First-principles data

compound; space group; case; method; remark; result
HfS2Te; -; Cl atom occupying a Te lattice site in a sheet, 25% Cl; RPBE; doubtful; WF 5.07 eV
NiAs-type AuSn; -; (10-10) face, 11.5 Å film; DFT-PBE; -; WF 4.28 eV
CeO2S2Zr; R3m; -; PBE+D3(BJ); -; lowest zone-center optical phonon frequency (negative if imaginary) 88.60 cm^-1
Mg5ZnO6; Cmmm; (010) surface, 6.3 Å film; LAK; -; theoretical Eg^dir 3.908 eV
KSb2; C2/m; -; DFT-PBEsol; -; theoretical E_LUMO − E_HOMO 0.085 eV
CoFe6Mn; Amm2; neutral Mn vacancy, 32-atom cell, from the pure elements; DFT-PBEsol; -; formation energy E_f 2.16 eV
Si2GeC; P-4m2; -; DFT (r2SCAN); -; cell volume per atom 15.1 Å³/atom
IrRu; P4/mmm; (110) face, 9.5 Å film; DFT-PBEsol; -; density of electronic states g(E) within roughly 0.2 eV on either side of the Fermi level 1.191 states/eV per atom